Simulation summary

With HSE06 hybrid DFT, we obtain for interstitial H adjacent to an O dopant on a N site in c-BN (lowest-energy structure taken separately for each charge) (remark: the pair may not be bound; not checked against measurements) a lowest principal value of the elastic dipole (positive if it expands the crystal) (charge +2, Fermi level at the valence band top) of 5.1 eV, a middle principal value of the elastic dipole (positive if it expands the crystal) (charge +2, Fermi level at the valence band top) of 7.8 eV and a highest principal value of the elastic dipole (positive if it expands the crystal) (charge +2, Fermi level at the valence band top) of 25.0 eV.